Computed values

[r2SCAN+U] CuMgO2 (space group Cmme): B_0 = 165 GPa
[r2SCAN+rVV10] Bi2SnZn (space group I-42d, #122): E_f = 0.1 eV per atom
[r2SCAN+rVV10] AlGaGe5O13 (space group P-1, #2): shear modulus G = 134 GPa, Young's modulus = 339 GPa
[r2SCAN] OsRu2Zr3B3 (space group Pmma, #51): net spin moment = 0.0 μB/atom
[HSE06] ordered Al2PI1.625Br1.375 (space group P1, #1): calculated energy gap = 3.0 eV
[r2SCAN] Pd16Hf5ScSi7 (space group Pmm2, #25): average volume per atom = 15 Å3/atom
[r2SCAN] Pd17La2Sr5 (space group P-3m1, #164): B_0 = 103 GPa
[r2SCAN] cubic SrZrO3 (space group Pm-3m), (110) surface: ionization energy = 6.0 eV
[HSE06] ordered Cd0.5Zn0.5GeO3 (space group C2/c, #15): calculated smallest direct gap = 3.61 eV, calculated energy gap including spin-orbit interaction = 3.51 eV
[HSE06] AgGePH3Br3 (space group Cc, #9): net spin moment = 0.0 μB/atom
[r2SCAN] MgCa2Si2 (space group P4/mbm, #127): E_f = -0.5 eV per atom
[r2SCAN+rVV10] WLaB4 (space group P2/m, #10): density = 8.79 g/cm³, cohesive energy (E_coh) = 6.81 eV per atom
[r2SCAN] Be5Co4Ge (space group R-3m, #166): density = 6.39 g/cm³, decomposition energy ΔE_d (compound minus competing phases) = 48 meV atom⁻¹, cohesive energy (E_coh) = 4.33 eV per atom, N(E_F) = 0.22 per eV per atom
[r2SCAN+U] Pd8Ba8O23 (space group P-1, #2): average volume per atom = 15 Å3/atom
[r2SCAN+rVV10] Ag2BaSiS4 (space group I222, #23), (101) face: surface energy σ = 0.6 J/m²
[r2SCAN+U] Mn3Si2O25P6 (space group P-31c, #163): calculated smallest direct gap = 2.23 eV